{"formula": "WRu12", "sg": "Im-3", "case": "Mn substituting for Ru (Mn_Ru), 1-in-24 replacement", "xc": "MACE-MPA-0 (machine-learned potential)", "substitution energy [eV]": -0.22}